{"compound": "Ca2AuN", "space_group": "Cmcm", "method": "r2SCAN+rVV10", "intermediate-to-maximum principal plasma frequency ratio": 0.72}